| Formula | Symmetry | Case | Theory | Remark | Result |
|---|---|---|---|---|---|
| lone Mo ad-atom on Ru(0001) | - | - | transition-state theory on RPBE with r2SCAN+rVV10's prefactor | the same calculation in r2SCAN+rVV10 missed its lab check on barriers | rate per path of hopping in the easiest direction (25 °C) 1100 s⁻¹; rate per path of hopping in the easiest direction (100 °C) 89000 s⁻¹; rate per path of hopping in the easiest direction (250 °C) 1.3e+07 s⁻¹; rate per path of hopping in the easiest direction (400 °C) 2e+08 s⁻¹ |
| gaseous CFClI | - | name: chlorofluoroiodomethyl radical | r2SCAN-D4//ωB97X-D3(BJ) | - | adiabatic ionization energy 7.92 eV |
| one Hf atom on free-standing monolayer 1T-PtS2 with two S vacancies, one in each face and as close as they can be | - | - | HSE06+rVV10 on r2SCAN+rVV10 geometries | not checked against measurements; may not be converged; the empty opening is metastable; a trap on the path costs more to leave; leaving the opening costs more | barrier to pass through the sheet from where it lands 0.36 eV |
| the reaction CHCHCHC* → CCHCHC* + H* on Ni(111) | - | - | rev-vdW-DF2 | - | C-H distance in the transition state (breaking bond) 1.60 Å; magnitude of the transition state's imaginary frequency (rigid slab) 881 cm-1; net Bader charge on the adsorbate in the transition state -0.87 e; zero-point correction to the forward barrier -0.13 eV |
| diamond cubic Si | No. 227 | complex of an arsenic substitutional and a tin substitutional (AsSi–SnSi), charge +1, atom: As with 3 Si at 2.40 Å and 1 Sn at 2.61 Å, part of the defect | PBEsol ΔSCF on r2SCAN geometries | such values missed their lab check; one k-point can split like atoms by about 0.3 eV | core-level As 3d binding-energy shift (relative to As on Si's site at charge +1) -0.17 eV |
| oxidation of the Si-H bond in the SiGe cluster model Si(GeH3)3-H by aqueous peracetic acid | - | 3 further explicit waters, etchant at 1 mol/L, one-step oxidation | ωB97M-V/C-PCM//B3LYP-D4 | this method missed its lab check; B3LYP-D4 and ωB97M-V disagree, so the saddle may be misplaced; probably too high, as this functional overestimates saddles with a long O-O bond | Gibbs energy barrier at 25 °C (largest rise from the reactants or any minimum reached first) 157.2 kJ/mol; log10 of the Eyring rate per bond in s⁻¹ (25 °C, 1 mol/L of etchant) -14.7 |
| SiC | P63mc | 4H polytype, in hydrostatic tension | r2SCAN meta-GGA | - | triaxial modulus 3B (three times the bulk modulus) 683 GPa |
| amorphous SiO2 with 4.1 OH/nm² | - | reaction [C4H7O2]* + MoCl5 → Cl* + [C4H7O2]MoCl4 at a full inhibitor layer of butanoic acid (bound by nPrCOOH + OH* → C4H7O2* + H2O; 3.4 per nm²), 1.45 nm² cell | rev-vdW-DF2//r2SCAN+rVV10 | not checked against measurements; one patch of a glass that a learned potential made; the slab has a lower form | reaction energy (from the separated reactants to the adsorbed products) -0.88 eV |
| reaction cyclo[CH(SiI)CHCHCHCH]* → (Cp)* + SiI* on Si-terminated NbSi2(10-12) | - | - | harmonic transition-state theory on optB88-vdW//rev-vdW-DF2 | the same calculation in rev-vdW-DF2 missed its lab check on barriers; a pose with a barely broken bond is lower; the barrier may be too low, as DFT didn't follow the whole path | log10 of the backward rate constant in s⁻¹ (300 °C, per site at unit coverages) 6.1 |
| CH3CH2CH2CH3 on Si-terminated Mo3Si(110) | - | - | rev-vdW-DF2 | this method missed its lab check on binding energies | harmonic free energy of adsorption at 10 Pa (200 °C) 0.73 eV; harmonic free energy of adsorption at 10 Pa (300 °C) 0.96 eV; harmonic free energy of adsorption at 10 Pa (400 °C) 1.18 eV |
| gaseous GeCl2(SMe2)⁺ | - | doublet, cation of: dichloro(dimethyl sulfide)germanium | ωB97X-D3(BJ) | - | Hirshfeld charge on the Ge atom 0.45 e; Hirshfeld charge on each Cl atom -0.03 e; Hirshfeld charge on the dimethyl sulfide ligand 0.60 e; Hirshfeld spin population on the Ge atom 0.59; lowest Hirshfeld spin population on one Cl atom 0.13; highest Hirshfeld spin population on one Cl atom 0.14 |
| a shorted capacitor of polar (Pca21) Hf0.5Zr0.5O2 (001) between Rh(110) electrodes | - | 8 cation planes thick, ordered alloy, fcc Rh strained to fit the film, abrupt single-domain model, polarization counted from cubic fluorite | RPBE on r2SCAN+rVV10 geometries | the same calculation in HSE06 missed its lab check | electron barrier (interface that the polarization points away from) 2.14 eV; electron barrier (interface that the polarization points toward) 2.25 eV; hole barrier (interface that the polarization points away from) 2.01 eV; hole barrier (interface that the polarization points toward) 1.90 eV |
| PbTiO3(001) thin-film capacitor (polar tetragonal P4mm phase) with Ir-terminated IrAl(001) electrodes at zero bias (short circuit) | - | 16 cation planes thick, ending in TiO2 below and PbO above, CsCl-type IrAl strained to fit the film, abrupt single-domain model, polarized away from the top interface | HSE06 band edges on the r2SCAN+rVV10 line-up | this method missed its lab check; the electrode is strained by up to 8.3%; carriers spilled into the film in r2SCAN+rVV10, so barriers and fields reflect a pinned band edge, not the interface | electron barrier (interface that the polarization points away from) 1.11 eV; electron barrier (interface that the polarization points toward) 0.23 eV; hole barrier (interface that the polarization points away from) 1.79 eV; hole barrier (interface that the polarization points toward) 2.67 eV |
| CoAl | Pm-3m | randomly placed Co vacancies, 6.1 per 100 lattice sites, or 12% of the Co sites | r2SCAN on PBEsol geometries | - | density of states at the Fermi level 0.31 states/(eV atom) |
| TiN(100) (bare) versus OH-terminated a-SiO2 at 4.1 per nm² | - | initial uptake of tricarbonyl(trimethylenemethane)ruthenium after the inhibitor hexanethiol (100 Pa; a layer with a one-molecule gap in each cell wherever it stays), precursor at 10 Pa | transition-state theory on rev-vdW-DF2//r2SCAN+rVV10 (no better than guessing on published processes) | this method missed its lab check on sticking probabilities; first steps on ideal surfaces, not a film's selectivity; one patch of a glass that a learned potential made; the limits are for a further step that takes 1 s or no time; the reference surface relaxed to a lower form; the slab has a lower form; this approach missed its lab check on selectivity; uptake on TiN(100) is rough | lower limit of log10 of the uptake rate on TiN(100) over that on SiO2 (150 °C) -31.2; lower limit of log10 of the uptake rate on TiN(100) over that on SiO2 (250 °C) -25.6; lower limit of log10 of the uptake rate on TiN(100) over that on SiO2 (350 °C) -21.6; upper limit of log10 of the uptake rate on TiN(100) over that on SiO2 (150 °C) -23.4; upper limit of log10 of the uptake rate on TiN(100) over that on SiO2 (250 °C) -16.9; upper limit of log10 of the uptake rate on TiN(100) over that on SiO2 (350 °C) -12.3 |
| InGaZnO4 in a low-density amorphous state at 4.75 g/cm³ | - | O atom (bonded to 1 In, 1 Ga and 1 Zn; 3.79 Å from the defect) at an O vacancy holding one H (charge +1; as H on metal; the missing O was bonded to 2 Ga and 1 Zn; nearest metals Zn at 2.0 Å, Ga at 2.5 Å, Ga at 3.3 Å, In at 3.6 Å and In at 3.7 Å) | r2SCAN meta-GGA | not checked against measurements; a learned potential made the glass; includes a lasting rearrangement of the glass; without the cell's charged background, about 0.2 eV higher per unit of positive charge; with the core hole its sign may differ | initial-state O 1s binding-energy shift (relative to its element's mean in the defect-free film) -0.40 eV; initial-state O 1s binding-energy shift (relative to the same atom without the defect) -0.31 eV |
| amorphous Ga-Zn-O with Ga:Zn = 1:1 | - | Zn atom (bonded to 4 O; 2.45 Å from the defect) at interstitial H (charge +1; as a hydroxyl; nearest metals Zn at 2.4 Å, Zn at 2.4 Å, Zn at 2.5 Å, Ga at 2.6 Å and Ga at 2.7 Å) | r2SCAN meta-GGA | not checked against measurements; a learned potential made the glass; includes a lasting rearrangement of the glass; without the cell's charged background, about 0.2 eV higher per unit of positive charge; with the core hole its sign may differ | initial-state Zn 1s binding-energy shift (relative to its element's mean in the defect-free film) -0.18 eV; initial-state Zn 1s binding-energy shift (relative to the same atom without the defect) -0.15 eV |
| clean (110) facet of W | - | reaction Hf(NEtMe)4 → Hf(NEtMe)3* + NEtMe* (Hf(NEtMe)4 = tetrakis(ethylmethylamido)hafnium) at a full inhibitor layer of butanethiol (bound by BuSH → C4H9* + S* + ½ H2; 2.7 per nm²), 1.48 nm² cell, gas at 10 Pa | transition-state theory on rev-vdW-DF2//r2SCAN+rVV10 | not checked against measurements; its electronic state is in doubt; the inhibitors move aside, over an unknown barrier; with estimated vibrations | log10 of the rate constant of the reaction from the adsorbed state in s⁻¹ (250 °C) -12.2 |
| an As dangling bond (backed by one As, one Ga and one In) with added H near the interface of Al2O3 on As-terminated In0.5Ga0.5As(001) | - | 0.9 Å into the In0.5Ga0.5As from interface 1, the upper As-terminated (001) face of In0.5Ga0.5As against Al2O3 | HSE06 hybrid DFT | one site in one model; a lower structure may be missing; not checked against measurements | binding energy (positive if bound) relative to interstitial H 9.1 Å into the In0.5Ga0.5As (Fermi level at mid-gap of In0.5Ga0.5As) 1.34 eV; binding energy (positive if bound) relative to interstitial H 9.1 Å into the In0.5Ga0.5As (Fermi level at the CBM of In0.5Ga0.5As) 1.34 eV |
| hydroxylated monoclinic HfO2(-111) surface (2.3 terminal OH/nm², 2.3 bridging OH/nm²) | - | O atom (bonded to C and Hf) of intact adsorbed Hf(OMe)4, coverage 0.76 per nm² | PBEsol ΔSCF on r2SCAN+rVV10 geometries | not checked against measurements; a bond of the surface opens | core-level O 1s binding-energy shift (relative to O bonded to C and Hf in gaseous Hf(OMe)4) -0.31 eV |
| HfSiO4 | I41/amd | vacancy of Hf, charge -3, spin 1/2, about Cs symmetry, nucleus: Si with 4 O at 1.58 to 1.66 Å, 3.24 Å from the atom with the most spin | PBEsol on HSE06 geometries | this charge is never the stable one; the isotropic part lacks core polarization | isotropic ²⁹Si hyperfine coupling a 4.84 MHz; axial ²⁹Si hyperfine coupling b (A∥ = a + 2b) -0.15 MHz |
| Pb-substituted polar orthorhombic HfO2 with Pb on 6.25% of cation sites and 3.12% of the O sites vacant to compensate it | - | stress-free, one quasi-random Hf30Pb2O62 cell, uniform polarization reversal through the tetragonal structure | HSE06 on r2SCAN+rVV10 geometries | not checked against measurements; the tetragonal structure is distorted | switching barrier 86.5 meV per formula unit |
| clean (111) facet of Cu | - | reaction RuO4 → RuO3* + O* at a full inhibitor layer of butanoic acid (bound by nPrCOOH → C4H7O2* + ½ H2; 6.1 per nm²), less one molecule per cell,, 1.48 nm² cell | r2SCAN+rVV10 | not checked against measurements; the inhibitors move aside, over an unknown barrier; the top may be a constrained point on the way into the layer | transition-state energy (relative to the separated reactants) -0.84 eV; shift of the transition-state energy by the inhibitor (inhibited less uninhibited surface, each at its best site) 1.97 eV |
| reaction of Si(NH2)3-NHSi(OH)3 (SiN cluster model) with liquid water to break the Si-N bond | - | 3 further explicit waters, in pure water, associative path | ωB97M-V/SMD//B3LYP-D4 | this method missed its lab check | Gibbs energy of the reactant complex relative to the separated reactants (25 °C) 4.5 kJ/mol; Gibbs energy of the first transition state relative to the separated reactants (Si-O forms and H transfer, 25 °C) 46.8 kJ/mol; Gibbs energy of the first intermediate relative to the separated reactants (adduct, 25 °C) -7.5 kJ/mol; Gibbs energy of the second transition state relative to the separated reactants (H transfer, 25 °C) 39.2 kJ/mol; Gibbs energy of the second intermediate relative to the separated reactants (adduct, 25 °C) -7.5 kJ/mol; Gibbs energy of the third intermediate relative to the separated reactants (adduct, 25 °C) 18.5 kJ/mol |